NiPt2Zn4 (R-3m) by r²SCAN => reflectance (450 nm) 55 %, reflectance (550 nm) 59 %, reflectance (633 nm) 68 %, reflectance (650 nm) 69 %
TaV2W3 (P4/mmm, No. 123) by r²SCAN => reflectance (450 nm) 54 %, reflectance (550 nm) 54 %, reflectance (633 nm) 57 %, reflectance (650 nm) 58 %
PtAu2Sn2Sb2 (C2/m, No. 12) by r²SCAN => reflectance (450 nm) 68 %, reflectance (550 nm) 66 %, reflectance (633 nm) 66 %, reflectance (650 nm) 66 %
delta-Pd2Al3 (P-3m1, No. 164) by r²SCAN => reflectance (450 nm) 39 %, reflectance (550 nm) 53 %, reflectance (633 nm) 54 %, reflectance (650 nm) 52 %